First-principles data

Calculations on hexagonal Ti₂AlC(0001) on top of rhombohedral MoS₂(0001) with r2SCAN+rVV10 with HSE06 band edges (remark: this method failed a lab check: a barrier's change between two metals on one substrate) yield an electron barrier of 0.515 eV and a hole barrier of 0.896 eV.
With r2SCAN+rVV10, we obtain for cubic HfO₂(111) covered by B2 TbMg(111), fit 2 (remark: this method failed a lab check: work of separation) a work of separation of 1.18 J/m².